formula & space group & system & functional & remark & result \\
\hline
fluorinated monoclinic HfO2(-111), with 18.3 F per nm² & - & ligand transfer F* + SiCl2(CH3)2 → Cl* + SiFCl(CH3)2, which hands Cl to a top Hf atom (originally bonded to 5 F and 3 O), 1.31 nm² cell & ωB97M-V//r²SCAN+rVV10 & not checked against measurements; the starting site has a lower form; the surface is metastable, as it has a lower form & ΔE$_{ads}$ before reaction (negative if bound) -0.60 eV; energy change from the separated reactants to the products as adsorbed, desorption not included 0.59 eV \\
cluster of 2 Ag atoms on W(110) & - & lowest-energy geometry found, no chemical reaction with the support & r²SCAN+rVV10 & this method missed its lab check & island binding energy per atom with respect to well-separated adatoms (> 0 if bound) 0.05 eV; energy cost of splitting off one atom as an isolated adatom 0.09 eV; ΔE per atom relative to bulk metal -0.04 eV; E$_{bind}$ per atom, free-atom reference (positive = stable) 3.21 eV \\
amorphous In2O3 & - & H on metal at an O vacancy holding two H (charge 0) & HSE06 on r²SCAN geometries & such values missed their lab check, which had only other elements; a learned potential made the glass; some sites aren't minima in HSE06; some sites include a lasting rearrangement of the glass & ²H C_Q magnitude (mean of 8 sites) 0.054 MHz; ²H C_Q magnitude (min. of 8 sites) 0.046 MHz; ²H quadrupole coupling e²qQ/h (C_Q), largest magnitude among 8 sites 0.070 MHz; variability (1 SD) in the magnitude of the ²H QCC (C_Q) across 8 sites 0.008 MHz \\
reaction CrO$_{2}$Br$_{2}$(g) + e⁻ → CrOBr$_{2}$⁺(g) + O⁻(g) + e⁻ & - & - & B2GP-PLYP-D3(BJ)//ωB97X-D3(BJ) & not checked against measurements; the double hybrid and the other functionals disagree & E$_{th}$ (thermochemical, 0 K) 15.26 eV \\
free-standing (010) slab of polar orthorhombic (Pca21) ZrO$_{2}$ with 6 cation layers & - & [001] polar axis, added O coverage of 2 per 27 Å² on each face, bound as peroxide & one-shot HSE06 on r²SCAN+rVV10 orbitals and geometries & not checked against measurements; the k-mesh can miss a band edge & E$_{ea}$ relative to the bulk conduction-band edge (mean of both sides) 4.45 eV \\
GeIrSc & Pnma, no. 62 & after r2SCAN structural relaxation, unit cell with b < a < c & PBEsol + Boltzmann transport with a constant mean free path & not checked against measurements & transverse Lorentz-force magnetoresistance Δρ/ρ (mean over three axes, B × MFP = 100 T nm) 0.91 %; transverse Lorentz-force magnetoresistance Δρ/ρ (mean over three axes, B × MFP = 1000 T nm) 37 %; orbital Δρ/ρ (B ∥ I, three-axis average, Bℓ = 100 T nm) 0.36 %; orbital Δρ/ρ (B ∥ I, three-axis average, Bℓ = 1000 T nm) 9.5 % \\
added fluorine atom in amorphous Ti$_{37}$Al$_{27}$C$_{36}$ & - & zero-point energy omitted, average of the model structures & r2SCAN meta-GGA & not checked against measurements; a cell of the glass isn't fully settled; the glass itself settled at a site, which makes this unsure; a site's energy may be too low, if the glass itself settled; a most stable site has a host atom moved to another place, and a lower one may have been missed; a learned potential made the glass & solution energy E$_{sol}$ at the lowest-energy site (per atom, referenced to F$_{2}$ gas) -4.09 eV \\
reaction AlH2(EtCp)* → AlH2* + (EtCp)* on Al/Ir-terminated IrAl(110) & - & - & harmonic transition-state theory on optB88-vdW//rev-vdW-DF2 & the same calculation in rev-vdW-DF2 missed its lab check on barriers; the path may rise further; only an estimate, as no saddle converged & log10 of the reactive sticking coefficient at 300 °C 0.0 \\
gas-phase dissociative ionization e⁻ + HfCp2F2 → HfCpF2 + Cp⁺ + 2 e⁻ & - & - & r²SCAN-D4//ωB97X-D3(BJ) & not checked against measurements & E$_{th}$ (thermochemical, 0 K) 12.01 eV \\
gaseous PbH3 & - & name: lead trihydride & r²SCAN-D4//ωB97X-D3(BJ) & not checked against measurements & IP_vert 8.44 eV; adiabatic ionization energy (AIE) 7.57 eV; EA_v 1.51 eV; adiabatic electron affinity (AEA) 2.16 eV; vertical detachment energy of the anion 2.56 eV \\
H-passivated GaN(000$\bar{1}$), except at the reaction site & - & reaction CH3* + H* → CH4(g) (recombinative desorption) at two neighbouring top atoms (N-CH3 and N-H), three out of four top-layer atoms carry H, 1.05 nm² simulation cell & r²SCAN+rVV10 & - & change in the reaction energy on including ZPE, with the products fully separated -0.18 eV \\
hydrogen interstitial defect in a-Sn-Zn-O, Sn/Zn = 1/2 & - & 0 charge state, H–Zn bond lengths 1.74 Å and 1.81 Å, shortest H···O distance 2.27 Å & r2SCAN meta-GGA & a learned potential made the glass & net charge on H by Bader partitioning -0.16 e \\
homogeneous gas-phase silylation step Ni(CH$_{2}$CHCH$_{2}$)$_{2}$ + SiH$_{4}$ → Ni(CH$_{2}$CHCH$_{2}$)(SiH$_{3}$) + CH$_{3}$CHCH$_{2}$ & - & - & ωB97M-V//ωB97X-D3(BJ) & not checked against measurements; the saddle lies below the separated products & ΔH‡ (298 K, singlet path, vs. separated reactants) 59.9 kJ mol⁻¹ \\
gaseous Si(NMe2) & - & name: (dimethylamido)silicon & B2GP-PLYP-D3(BJ)//ωB97X-D3(BJ) & not checked against measurements & IP_vert 6.43 eV; adiabatic ionization energy (AIE) 6.35 eV \\
an isolated pair of neutral H and Lu atoms & - & lowest electronic state found, relative to the separate atoms & scalar-relativistic CCSD(T) & not checked against measurements & V(r = 0.3 Å) 483.3 eV; V(r = 0.35 Å) 329.3 eV; V(r = 0.4 Å) 232.8 eV; V(r = 0.45 Å) 168.5 eV; V(r = 0.5 Å) 123.9 eV; V(r = 0.6 Å) 69.38 eV \\
anatase TiO$_{2}$ co-doped with 1 Be and 2 Sb on Ti sites per 8 formula units & - & relaxed to zero stress, lowest-energy configuration sampled, SG P1, axes as in ideal anatase, a ≤ b & DFT (PBEsol) & not checked against measurements; includes local shifts around the defects & mean polar off-centring of titanium along the a axis 0.021 Å; average Ti polar off-centering along b 0.002 Å; average Ti polar off-centering along c 0.046 Å; ionic polarization P$_{ion}$ (nominal charges) 15.3 μC/cm2 \\
reduced-density amorphous InGaZnO$_{4}$ (ρ = 5.24 g cm⁻³) & - & O atom (bonded to 1 Ga and 2 Zn at 1.84 to 1.90 Å), pristine, quenched model 5 & HSE06 on r²SCAN geometries & such values missed their lab check; a learned potential made the glass & NQCC C_Q for ¹⁷O 4.92 MHz \\
β-Si3N4(0001) with 6.0 OH and 6.0 NH per nm² & - & reaction O-H* + HfI4 → O-HfI3* + HI, 1.50 nm² cell & r²SCAN+rVV10 & the slab has a lower form & Bader charge on the reacting O atom in the transition state -1.45 e; Bader charge on the reacting H atom in the transition state 0.24 e; Bader charge on the reacting Hf atom in the transition state 2.18 e; Bader charge on the reacting I atom in the transition state -0.24 e \\
wurtzite GaN with B on 16.7% of the cation sites & - & stress-free, one quasi-random Ga40B8N48 cell & r2SCAN meta-GGA & the same calculation in HSE06 missed its lab check & theoretical electronic band gap (counting any defect levels) 2.6 eV \\
MgO & Fm-3m & B on Mg's site, charge -1, atom: O with 5 Mg at 1.96 to 2.05 Å, 3.0 Å from the defect & HSE06 ΔSCF on r²SCAN geometries & such values missed their lab check & ΔE$_{B}$(O 1s) relative to the perfect crystal -1.33 eV \\
Mg-Hf co-doped wurtzite AlN with 16.7% Mg and 16.7% Hf on the cation sites & - & (0001) film, ε$_{xx}$ = ε$_{yy}$ = 0%, single SQS cell (Al$_{32}$Mg$_{8}$Hf$_{8}$N$_{48}$), single ferroelectric domain & r2SCAN meta-GGA & the same calculation in r2SCAN+rVV10 missed its lab check & d$_{33}$,eff of a clamped film along the film normal 9.75 pm/V \\
corundum (Al$_{2}$O$_{3}$) & - & Cl–N complex ($\mathrm{Cl_{O}}$–$\mathrm{N_{O}}$), charge +2, atom: N with 1 Cl at 1.80 Å and 4 Al at 1.98 to 2.23 Å, part of the defect & r²SCAN ΔSCF & such values missed their lab check & initial-state contribution to the N 1s core-level shift relative to substitutional N on the O site in charge state -1 6.09 eV \\
tetragonal (P42/nmc) phase of ZrO$_{2}$ doped with Sc on 6.25% of cation sites, with 1.56% of the O sites vacant for charge compensation & - & ε$_{xx}$ = ε$_{yy}$ = 0% referred to the polar phase's (111) plane, this phase's own lowest-energy orientation, one SQS realization, Zr$_{30}$Sc$_{2}$O$_{63}$ & r²SCAN+rVV10 & - & volumetric mass density 5.938 g cm⁻³; effective phonon frequency of the polar modes 218 1/cm \\
gaseous NbF & - & - & ωB97M-V//PBE0-D3(BJ) & - & ground-state spin multiplicity (2S+1) 5 \\
isolated S adatom on the bare TiN(100) surface & - & - & r²SCAN+rVV10 & the program warned about an electronic state & adatom–Ti bond length (shortest) at the most stable site 2.13 Å; Δz from the clean surface's topmost atom, at the most stable binding site 2.53 Å; QTAIM (Bader) charge at the minimum-energy site -0.89 e; adatom local spin magnetic moment, magnitude, by Hirshfeld analysis at the energetically most favourable site 0.00 Bohr magnetons \\
amorphous In-Ga-Zn oxide (In:Ga:Zn = 1:2:1) & - & O atom (bonded to 2 In and 1 Ga; 3.19 Å from the defect) at an O vacancy (charge 0; the missing O was bonded to 1 In and 2 Ga; nearest metals In at 1.6 Å, Ga at 1.7 Å, Ga at 2.1 Å, Ga at 3.5 Å and Ga at 3.7 Å) & r2SCAN meta-GGA & not checked against measurements; a learned potential made the glass; with the core hole its sign may differ & O 1s binding energy shift in the initial-state approximation, relative to the O mean in the pristine film -0.32 eV; initial-state O 1s core-level shift (CLS) from the same atom's binding energy in the pristine structure -0.20 eV \\
AlN(10-10), with one NH2 on each top Al and one H on each top N & - & band of the Al-N stretch of NH bonded to Al and Hf (mixed with the motion of the slab's own bonds; one mode per cell) at the reacting site after the step N-H* + Hf(NEtMe)4 → N-Hf(NEtMe)3* + HNEtMe, 0.9 nm² cell & DFT (PBEsol) & not checked against measurements; the product may have lower forms & absolute IR intensity A per cell (E-field perpendicular to the surface) 36 km/mol \\
elementary step Co(CH$_{3}$N(CH$_{2}$)CH$_{2}$CH$_{2}$N(CH$_{3}$)CH$_{3}$)Cl$_{2}$* → CoCl$_{2}$* + CH$_{3}$N(CH$_{2}$)CH$_{2}$CH$_{2}$N(CH$_{3}$)CH$_{3}$* over Al–Co-terminated CoAl(110) & - & - & r²SCAN+rVV10//rev-vdW-DF2 & the same calculation in rev-vdW-DF2 missed its lab check; the energy of spin polarization is rev-vdW-DF2's; the barrier may be too low, as DFT didn't follow the whole path; the slab's lower magnetic state isn't used & E$_{TS}$ − E$_{IS}$, with the adsorbed reactant as initial state 1.01 eV \\
RhP3 & Im-3 & - & rev-vdW-DF2 & not checked against measurements & heat of formation at 298 K from solid rhodium and black phosphorus, with harmonic phonons -0.599 eV per atom \\
displacement of one H$_{2}$O from [Ni(H$_{2}$O)$_{6}$]²⁺(aq) by CHO$_{2}$⁻(aq) to form [Ni(CHO$_{2}$)(H$_{2}$O)$_{5}$]⁺(aq) & - & ligand, in any protonation state: formate & r²SCAN-D4/SMD//B3LYP-D4 with 12 explicit outer waters & the same calculation in ωB97M-V/SMD missed its lab check; the method's mean absolute error on like measurements is 1.9 log units & log stability constant (log₁₀ K) at 25 °C 5.1 \\
t-phase HfO$_{2}$ (space group P42/nmc) with 12.5 cation% Ti & - & ε$_{xx}$ = ε$_{yy}$ = 0% referred to the polar phase's (111) plane, this phase's own lowest-energy orientation, one SQS realization, Hf$_{28}$Ti$_{4}$O$_{64}$ & DFT-LDA & the same calculation in r2SCAN+rVV10 missed its lab check; the tetragonal cell is distorted, and is tetragonal only on average & direction-averaged clamped-strain static permittivity 31.9; static relative permittivity perpendicular to the film plane, strain held fixed, 4-fold axis inclined about 55° to the normal 31.1; minimum principal value of the static relative permittivity tensor at fixed strain 19.8; intermediate principal component of the static permittivity tensor (clamped) 36.4; highest principal static relative permittivity at constant strain 39.5 \\
a free-standing (100) film of 6 cation layers cut from polar orthorhombic (Pca21) Hf0.5Zr0.5O2 & - & polar axis c, Hf and Zr in alternate planes, 1×2 cell, bare, doped with 2 Y for Hf and 1 O vacancy per 51 Å² cell, dopants in the second cation layer at the face with the lower vacuum level before doping & one-shot HSE06 on r²SCAN+rVV10 orbitals and geometries & not checked against measurements; the doped film is only metastable; the k-mesh can miss a band edge & ionisation energy (face with the higher vacuum level before doping) 8.36 eV; ionisation energy (face with the lower vacuum level before doping) 7.77 eV; electron affinity (face with the higher vacuum level before doping) 3.49 eV; electron affinity (face with the lower vacuum level before doping) 2.91 eV; theoretical electronic band gap (counting any surface states) 4.9 eV \\